(10-10) Fe3Zr2Si surface in P63/mmc, 4.3 Å thick by r2SCAN -> average nearest-neighbor distance ⟨dNN⟩ 2.472 Å, geometric slab thickness excluding atomic radii 3.127 Å, min. internuclear distance 2.292 Å
FePd5, (010) film, about 11 Å thick, with Pt for the outermost Pd by PBEsol -> average nearest-neighbor distance ⟨dNN⟩ 2.645 Å, separation of the outermost nuclei along the surface normal 9.416 Å, nearest-neighbour distance from a substitution site to the rest of the slab 2.607 Å
Pd4AgSn in C2/m, (100) surface, 12.6 Å film by r2SCAN -> average nearest-neighbor distance ⟨dNN⟩ 2.757 Å, geometric slab thickness excluding atomic radii 11.13 Å, min. internuclear distance 2.728 Å
HfPd4In3 in I4/mmm, (100) surface, 6.9 Å film by r2SCAN -> average nearest-neighbor distance ⟨dNN⟩ 2.760 Å, geometric slab thickness excluding atomic radii 5.068 Å, min. internuclear distance 2.685 Å
(100) TaHfC2 surface in P4/nmm, 9.6 Å thick by r2SCAN -> average nearest-neighbor distance ⟨dNN⟩ 2.173 Å, geometric slab thickness excluding atomic radii 8.050 Å, min. internuclear distance 2.101 Å
InAl2NAs2 in P3m1, (11-20) surface, 7.7 Å film by r2SCAN -> average nearest-neighbor distance ⟨dNN⟩ 2.168 Å, geometric slab thickness excluding atomic radii 6.606 Å, min. internuclear distance 1.785 Å
(010) FeMnSc2CGe2 surface in Cm, 7.3 Å thick by PBEsol -> average nearest-neighbor distance ⟨dNN⟩ 2.078 Å, geometric slab thickness excluding atomic radii 5.937 Å, min. internuclear distance 1.767 Å
ZnO2 in Pa-3, (110) surface, 8.6 Å film by HSE06 -> average nearest-neighbor distance ⟨dNN⟩ 1.657 Å, geometric slab thickness excluding atomic radii 8.184 Å, min. internuclear distance 1.451 Å
cadmium chloride (CdCl2) in R-3m, two-dimensional crystal, 3-layer by r²SCAN+D3(BJ) -> average nearest-neighbor distance ⟨dNN⟩ 2.643 Å, separation of the outermost nuclei along the surface normal 14.65 Å, average interlayer spacing 5.877 Å
(11-20) GeHfO3 surface in R3m, 8.6 Å thick by HSE06 -> average nearest-neighbor distance ⟨dNN⟩ 1.883 Å, geometric slab thickness excluding atomic radii 10.14 Å, min. internuclear distance 1.789 Å
(11-20) CdPb3Te4 surface in R-3m, 11.2 Å thick by r2SCAN -> average nearest-neighbor distance ⟨dNN⟩ 2.979 Å, geometric slab thickness excluding atomic radii 9.335 Å, min. internuclear distance 2.769 Å
(10-10) CuK5Sb2 surface in R-3m, 8.5 Å thick by PBEsol -> average nearest-neighbor distance ⟨dNN⟩ 3.005 Å, geometric slab thickness excluding atomic radii 9.215 Å, min. internuclear distance 2.391 Å
CoPdNi4 in P3m1, (11-20) surface, 3.8 Å film by PBEsol -> average nearest-neighbor distance ⟨dNN⟩ 2.343 Å, geometric slab thickness excluding atomic radii 2.792 Å, min. internuclear distance 2.193 Å
(010) Zn3MgSSe3 surface in Cm, 8.0 Å thick by HSE06 -> average nearest-neighbor distance ⟨dNN⟩ 2.375 Å, geometric slab thickness excluding atomic radii 6.505 Å, min. internuclear distance 2.258 Å
(110) AgAuSc surface in I4mm, 7.4 Å thick by r2SCAN -> average nearest-neighbor distance ⟨dNN⟩ 2.837 Å, geometric slab thickness excluding atomic radii 5.024 Å, min. internuclear distance 2.809 Å
Y3ScAg2 in P4/mmm, (110) surface, 10.0 Å film by r2SCAN -> average nearest-neighbor distance ⟨dNN⟩ 3.046 Å, geometric slab thickness excluding atomic radii 7.818 Å, min. internuclear distance 3.001 Å
(100) CuAg surface in P4/nmm, 8.5 Å thick by r2SCAN -> average nearest-neighbor distance ⟨dNN⟩ 2.580 Å, geometric slab thickness excluding atomic radii 7.138 Å, min. internuclear distance 2.402 Å
(0001) Pt4Rh surface in R-3m, 11.2 Å thick by r2SCAN -> average nearest-neighbor distance ⟨dNN⟩ 2.721 Å, geometric slab thickness excluding atomic radii 8.972 Å, min. internuclear distance 2.691 Å
CaYIr in F-43m, (110) surface, 21.4 Å film by r2SCAN -> average nearest-neighbor distance ⟨dNN⟩ 2.865 Å, geometric slab thickness excluding atomic radii 19.78 Å, min. internuclear distance 2.659 Å
(110) In2SrI4 surface in C2/m, 13.3 Å thick by HSE06 -> average nearest-neighbor distance ⟨dNN⟩ 3.194 Å, geometric slab thickness excluding atomic radii 11.92 Å, min. internuclear distance 3.153 Å
Ni2PtCo3, (001)-cut slab, approx. thickness 10 Å, Ru instead of the outermost Co by PBEsol -> average nearest-neighbor distance ⟨dNN⟩ 2.488 Å, separation of the outermost nuclei along the surface normal 9.068 Å, nearest-neighbour distance from a substitution site to the rest of the slab 2.541 Å
MgCdHg3Te5 in Imm2, (010) surface, 6.9 Å film by r2SCAN -> average nearest-neighbor distance ⟨dNN⟩ 2.787 Å, geometric slab thickness excluding atomic radii 5.124 Å, min. internuclear distance 2.735 Å
(100) Eu2CN2Cl2 surface in C2/m, 9.4 Å thick by PBEsol -> average nearest-neighbor distance ⟨dNN⟩ 2.005 Å, geometric slab thickness excluding atomic radii 7.389 Å, min. internuclear distance 1.235 Å
RhCo in P4mm, (110) surface, 7.4 Å film by PBEsol -> average nearest-neighbor distance ⟨dNN⟩ 2.432 Å, geometric slab thickness excluding atomic radii 5.571 Å, min. internuclear distance 2.309 Å